Calculated properties

formula	symmetry	case	functional	density of states N(E) averaged over approximately E<sub>F</sub> ± 0.2 eV [states/eV per atom]	E<sub>strained</sub> − E<sub>unstrained</sub> [meV per atom]	average of the two in-plane principal stresses (tension taken as positive) [GPa]
SnGe<sub>5</sub>	Imm2	+0.8% biaxial strain in the (100) plane	PBEsol	0.040	1.232	1.045